Simulation summary

compound & case & method & remark & result \\
\hline
HfO$_2$ on Si(001) with a nitrided SiO$_2$ interfacial layer & model's 2 Si atoms bonded to three O and one N in the amorphous SiO2 on the channel's upper face in a stack & PBEsol on HSE06 geometries & atoms' shifts narrowly missed their lab check; one small model of the interface; the frozen core made Si's shifts 12% too large in test molecules; includes this model's interface dipole & mean initial-state ΔBE(Si 2p) relative to the Si interior average 0.97 eV; min. initial-state Si 2p CLS (vs. Si interior average) 0.55 eV; highest initial-state silicon 2p binding energy minus the corresponding mean inside the Si 1.38 eV \\
SiO$_2$ on the (001) surface of Si$_{0.5}$Ge$_{0.5}$ constrained in plane to the silicon lattice & model's 26 Si atoms bonded to four O in the amorphous SiO2 in a stack & PBEsol on HSE06 geometries & atoms' shifts narrowly missed their lab check; one small model of the interface; the alloy is an ordered stand-in; the frozen core made Si's shifts 12% too large in test molecules; includes this model's interface dipole & ⟨ΔE$_B$⟩ of Si 2p (initial state, zero at the mean line inside the Si$_{0.5}$Ge$_{0.5}$) 1.50 eV; lowest initial-state contribution to the silicon 2p chemical shift from the mean peak position inside the Si$_{0.5}$Ge$_{0.5}$ 1.02 eV; max ΔBE(Si 2p), initial state only, vs. the mean line inside the Si$_{0.5}$Ge$_{0.5}$ 1.85 eV \\